Calculated properties

K vacancy in K4SnO4 in P-1 (site 2i at 0.26 0.91 0.33) was studied in r²SCAN with HSE06 band edges (remark: further charges may be stable), where its emission width at 300 K (electron capture at charge 0) equals 0.63 eV.

Within r²SCAN with HSE06 band edges, the O vacancy in GaInO3 in R-3 (at the chemical potential limit most favorable to the defect) is found to have a formation energy with Fermi level at valence band top (charge +2) of -4.17 eV and a formation energy with Fermi level at valence band top (charge 0) of 1.35 eV.